{"compound": "Cu2SnCl6", "space_group": "R3", "system": "sheet, 1 layer", "method": "rVV10", "formation enthalpy [eV per atom]": -0.8}
{"compound": "WMo2SSe5", "space_group": "Cm", "method": "rev-vdW-DF2", "formation enthalpy [eV per atom]": -0.7}
{"compound": "In₄BiSb₃O₈", "space_group": "No. 166", "method": "SevenNet-0 (machine-learned potential)", "formation enthalpy [eV per atom]": -1.2}
{"compound": "SnPtSSe3", "space_group": "Cm", "method": "r²SCAN+rVV10", "remark": "doubtful: it includes the strain energy of another functional's geometry", "formation enthalpy [eV per atom]": -0.5}